Simulation summary

Q: What does PBEsol give for monoclinic Cr2N8Ta5W [C2/m, #12]?
A: The volume is 9.9 Å³/atom.